DFT results

formula, symmetry, case, method, remark, mean electron mass [m_e]
Ag2HgSiSeTe3, Cm, -, mBJ, -, 0.14
AlBiSe, Pnma, -, DFT-PBEsol, -, 0.12
Zr3Pt2NiGe3, P3m1, on the lattice of Ti3Pt2NiGe3, DFT-r2SCAN, -, 1.13
Au₂HgSeSiTe₃, "P1, triclinic", -, DFT-r2SCAN, doubtful, 0.30
SrCF, C2/m, -3% biaxial strain in the (001) plane, GLLB-SC, -, 1.02
Bi₂In₂Sb₂Se₉, "C2/m, monoclinic", -, r²SCAN+D3(BJ), -, 0.20
F₅Na, "I4₁/amd, tetragonal", -, optB88-vdW, -, 0.42
BeMnO₂, "I-42d, tetragonal", -, DFT-PBEsol, not the ground state, 0.35
N₆Zn, "C2, monoclinic", -, DFT-PBEsol, doubtful, 1.35
GaNbO₄, "Pnc2, orthorhombic", -, DFT-PBEsol, doubtful, 1.47
RbAuH2S2, Pm, -, DFT-r2SCAN, -, 0.26
C₇H₆ClNO₂, "P-1, triclinic", at 1.5 GPa, HSE06+D3, doubtful, 4.15
C5N4, R3c, +3% biaxial strain in the (11-20) plane, PBEsol+D3(BJ), doubtful, 5.01
BaClTe, "C2/m, monoclinic", -, DFT-HSE06, -, 1.18
ordered Hg₀.₇₅Mg₀.₂₅S, "Amm2, orthorhombic", -, SOGGA11, -, 0.14
AuF₆Ta, "P4₂/mcm, tetragonal", -, DFT-PBEsol, -, 0.67